TaIr(101) (I4_1/amd, No. 141), film thickness 10.6 Å; GGA-PBEsol; surface energy 3.34 J/m²
SrCaCr2O8 (I-4m2), (100) surface, 7.4 Å film; HSEsol (remark: doubtful: it includes the strain energy of another functional's geometry); surface energy 0.30 J/m²
AgCuAl3(11-20) (P-3m1, No. 164), film thickness 8.4 Å; optPBE-vdW (remark: doubtful: it includes the strain energy of another functional's geometry); surface energy 0.77 J/m²
Ti2NbIn(001) (Cmcm, No. 63), film thickness 9.4 Å; r²SCAN; surface energy 1.92 J/m²
La2PdZn(010) (P2_1/m, No. 11), film thickness 9.2 Å; PET-MAD-S 1.6 (machine-learned potential); surface energy 0.99 J/m²
TiTa(010) (Cmmm, No. 65), film thickness 8.0 Å; HSE (remark: doubtful: it includes the strain energy of another functional's geometry); surface energy 1.55 J/m²
Ta2W3Si10(100) (C2/m, No. 12), film thickness 12.5 Å; GGA-PBEsol; surface energy 2.51 J/m²
K2VBr6 (Fm-3m), (111) surface, 11.7 Å film; GGA-PBEsol; surface energy 0.07 J/m²
MoCo3Al2(110) (P4/mmm, No. 123), film thickness 7.7 Å; HSE (remark: doubtful: it includes the strain energy of another functional's geometry); surface energy 2.81 J/m²
Co4Pt2Cu (R-3m), (11-20) surface, 6.5 Å film; GGA-PBEsol; surface energy 2.32 J/m²
tetragonal V5Si3(101), film thickness 6.3 Å; HSE (remark: doubtful: it includes the strain energy of another functional's geometry); surface energy 2.55 J/m²
SrPdIn4(100) (P2_1/m, No. 11), film thickness 4.4 Å; r²SCAN; surface energy 0.79 J/m²
K2NaNbSe4(001) (I-42m, No. 121), film thickness 10.9 Å; HSE; surface energy 0.24 J/m²
LaIrPtSi2(100) (P4/nmm, No. 129), film thickness 8.4 Å; HSE (remark: doubtful: it includes the strain energy of another functional's geometry); surface energy 1.69 J/m²
K5H4F(100) (Immm, No. 71), film thickness 7.8 Å; PET-MAD-S 1.6 (machine-learned potential); surface energy 0.37 J/m²
Nb3W2Mo4 (P-3m1), (10-10) surface, 7.8 Å film; GGA-PBEsol; surface energy 3.39 J/m²
MgYAlGe2(11-20) (P3m1, No. 156), film thickness 8.5 Å; HISS (remark: doubtful: it includes the strain energy of another functional's geometry); surface energy 1.09 J/m²
Rb2MgZn2Se4 (C2/m), (010) surface, 4.0 Å film; HSE; surface energy 0.35 J/m²
Y2IrSi2 (P4/mbm), (100) surface, 12.9 Å film; SevenNet-0 (machine-learned potential); surface energy 1.13 J/m²
Ta5Mo(100) (C2/m, No. 12), film thickness 19.6 Å; HSE12 (remark: doubtful: it includes the strain energy of another functional's geometry); surface energy 2.65 J/m²
MgPt2Al(100) (I4/mmm, No. 139), film thickness 10.2 Å; HSE03+SOC (remark: doubtful: it includes the strain energy of another functional's geometry); surface energy 1.51 J/m²
Nb (Cccm), (001) surface, 21.6 Å film; EAM (force field); surface energy 1.80 J/m²; vs observed: Nb (Im-3m): mean surface energy 2.1 J/m² (high temperature, near melting point)
VMo6 (R-3m), (0001) surface, 18.8 Å film; r²SCAN+SOC; surface energy 3.21 J/m²
Cd2Hg2STe3(11-20) (R3m, No. 160), film thickness 9.0 Å; HSEsol (remark: doubtful: it includes the strain energy of another functional's geometry); surface energy 0.18 J/m²
Mn3P (Cmcm), (001) surface, 5.2 Å film; HSE (remark: not the ground state; doubtful: it includes the strain energy of another functional's geometry); surface energy 0.54 J/m²
CaCuZnAl(11-20) (R3m, No. 160), film thickness 4.2 Å; r²SCAN+D3(BJ) (remark: doubtful: it includes the strain energy of another functional's geometry); surface energy 1.26 J/m²
SrAuIn(100) (Pnma, No. 62), film thickness 15.3 Å; GGA-PBEsol; surface energy 0.89 J/m²
Ir3Se2Te4 (C2/m), (110) surface, 3.9 Å film; GGA-PBEsol; surface energy 0.94 J/m²
CaNiAl(010) (Pbcm, No. 57), film thickness 7.5 Å; vdW-DF2 (remark: doubtful: it includes the strain energy of another functional's geometry); surface energy 1.00 J/m²
MgIrZn2(100) (I4/mmm, No. 139), film thickness 5.7 Å; HSE (remark: doubtful: it includes the strain energy of another functional's geometry); surface energy 1.54 J/m²
In2AlNP2(100) (Imm2, No. 44), film thickness 9.4 Å; HSE; surface energy 0.51 J/m²
La3Pd2Au3 (Cmcm), (010) surface, 10.5 Å film; HISS (remark: doubtful: it includes the strain energy of another functional's geometry); surface energy 0.92 J/m²